{"formula": "α-cristobalite SiO2(101) with a single-silanol surface concentration of 4.9 × 10¹⁴ cm⁻²", "case": "reaction Zr-O-H* + LaCp3 → Zr-O-La(C5H5)2* + CpH (next cycle's ligand exchange; following O-H* + ZrCl4 → O-ZrCl3* + HCl and then O-ZrCl3* + H2O → O-ZrCl2(OH)* + HCl and then O-ZrCl2(OH)* + H2O → O-ZrCl(OH)2* + HCl and then O-ZrCl(OH)2* + H2O → O-Zr(OH)3* + HCl; the grafted Zr is bonded to one O and one OH of the surface), 1.63 nm² surface cell", "xc": "r²SCAN+rVV10", "length of the new La-O bond in the product [Å]": 2.27}